DFT results

formula; symmetry; case; functional; remark; E_form [eV]
ZnSiO3; #155; neutral Vac(Si) center, 40-atom cell, from the pure elements; PBEsol+D3; doubtful: it includes the strain energy of another functional's geometry; 11.99
CsO2; I4/mmm; neutral O vacancy, under -2% of biaxial strain in the (001) plane, 24-atom cell, Cs-rich; PET-OMat-S (machine-learned potential); -; 0.11
WMo2Si6; C222; neutral Mo vacancy, 36-atom cell, from the pure elements; GGA-PBEsol; -; 3.07
1T-TiTe2; P-3m1; neutral H interstitial, 27-atom cell, Te-rich; vdW-DF-cx; doubtful: it includes the strain energy of another functional's geometry; 0.52
CuBiSCl2; Cmcm; neutral Bi-on-S antisite, 30-atom cell, from the pure elements; r²SCAN+rVV10; doubtful: it includes the strain energy of another functional's geometry; 2.43
Al2InN3; #156; neutral Vac(Al) center (site 3 of 4), 48-atom cell, from the pure elements; PET-OMat-S (machine-learned potential); -; 8.67
Sb2SeTe2; #160; neutral Te(i) center, 35-atom cell, from the pure elements; PET-OMat-S+D3(BJ) (machine-learned potential); -; 1.94
HfSiO4; #65; neutral Vac(Si) center, 24-atom cell, from the pure elements; GGA-PBEsol; -; 12.56
wurtzite MgTe; -; neutral Vac(Mg) center, under -0.75% of biaxial strain in the (0001) plane, 36-atom cell, Mg-rich; PBEsol+D3; doubtful: it includes the strain energy of another functional's geometry; 4.20
GeSi5N8; #82; neutral Si(N) center (next to 3 Si), 28-atom cell, from the pure elements; GGA-PBE; -; 6.95
SnGe3; Pmn21; neutral Sn interstitial, 32-atom cell, Sn-rich; PBEsol+D3; doubtful: it includes the strain energy of another functional's geometry; 1.89
In3P2As; #156; neutral Vac(In) center (next to 3 As and 1 P), 24-atom cell, from the pure elements; rev-vdW-DF2; doubtful: it includes the strain energy of another functional's geometry; 2.98